DFT results

RPBE//rev-vdW-DF2 gives the reaction HCOOH* → COOH* + H* on Ir(111) precovered with 7.8 CO per nm² (1.03 nm² cell) (remark: the layer rearranges into a higher form than its reference, and a lower one may exist; the saddle is mainly another motion than the bond's breaking; the reactant is unbound in this method, so this means little) a forward activation barrier from the adsorbed reactant of 0.86 eV.